DFT results

[RPBE on rescaled rev-vdW-DF2 geometries] subsurface interstitial H beneath the Mo/Si-terminated tetragonal MoSi2(110) surface, H: 1.9 at./nm², strongest-binding site ≤ 2.15 Å deep (remark: the same calculation in rev-vdW-DF2 missed its lab check on pure metals): incorporation energy of H with μ_H = ½ E(H2) (gas-phase molecule, negative if exothermic) = 0.98 eV, energy relative to adsorbed H = 1.11 eV